{"formula": "ordered In0.5Ga0.5O", "sg": "R32, no. 155", "xc": "DFT-r2SCAN", "magnetic moment [μB per atom]": 0.00}
{"formula": "Sc2CuAl", "sg": "Fm-3m, no. 225", "xc": "r²SCAN+rVV10", "enthalpy of formation [eV atom⁻¹]": -0.34}
{"formula": "L12 hafnium trialuminide", "xc": "DFT-PBEsol", "calculated Eg [eV]": 0.00, "observed": "HfAl3 (I4/mmm): band gap 0 eV (metallic, no gap)"}
{"formula": "TbNb4S8", "sg": "P63/mmc", "case": "(0001) surface", "xc": "DFT-r2SCAN", "work function [eV]": 2.79}